Simulation summary

B2GP-PLYP-D3(BJ)//ωB97X-D3(BJ) run on AlCl3(CO) → AlCl2(CO) + Cl (gas phase) (remark: not checked against measurements) finished: bond dissociation energy (BDE) at 0 K = 5.04 eV